DFT results

Rh by revTPSS → bulk modulus B0 299 GPa [expt.: bulk modulus = 269 GPa]